DFT results

formula; symmetry; case; theory; result
CsKRhF₆; P3m1, no. 156; -; GGA-PBEsol; ΔHf -2.22 eV/atom
HfZr2TiN4; P3m1; neutral N vacancy (next to 3 Hf and 3 Zr), 32-atom cell; r²SCAN; "mean outward relaxation of the nearest neighbours around the defect 0.035 Å; max. displacement of host atoms 0.060 Å"